At the r2SCAN on r2SCAN+rVV10 geometries level, a C atom (bonded to H, 2 C and Pt; one of 4 alike) of gaseous (1,5-cyclooctadiene)dimethylplatinum (PtMe2(cod)) (isolated-molecule calculation) shows a Bader charge of C (ground state) of -0.05 e, a Bader charge of C (with the core hole, counting its charge) of -1.17 e and a range of the initial-state C 1s shifts over the like atoms (highest less lowest) of 0.06 eV.